Computed values

| crystal | space group | system | functional | result |
|---|---|---|---|---|
| TaWMo5 intermetallic | I4mm | neutral vacant tungsten site (Va_W), 35-atom supercell, elemental reference states | DFT-PBEsol | formation energy 3.89 eV |
| HfPt3S8 (hafnium platinum sulfide) | C2/m | sheet, 2L | DFT (r2SCAN) | electron affinity 5.22 eV |